Calculated properties

crystal	system	functional	distance from the Ru solute to the nearest Si atom [Å]	distance from the Ru solute to the nearest W atom [Å]	Bader charge of the Ru solute [e]	V_Voronoi of the Ru solute [Å³]
Ru-for-W substitution at the (112)[1-10] symmetric tilt grain boundary in WSi2 with the C11b structure	site of lowest segregation energy, one solute atom per 0.82 nm²	r2SCAN	2.45	3.07	-0.71	14.3